Simulation summary

DFT-HSE06 gives Ag2Cu2CrTe4 (No. 12) (remark: doubtful: it includes the strain energy of another functional's geometry) a heat of formation of -0.17 eV atom⁻¹.
MS-B86bl gives Cr2Te3 (R-3) (remark: doubtful: it includes the strain energy of another functional's geometry) a heat of formation of -0.33 eV atom⁻¹.
SevenNet-l3i5+D3(BJ) (machine-learned potential) predicts that BeFeSi (No. 107) has a heat of formation of -0.44 eV atom⁻¹.
r²SCAN+D3(BJ) predicts that Ta2MoWS8 (Pmm2) has a heat of formation of -1.15 eV atom⁻¹.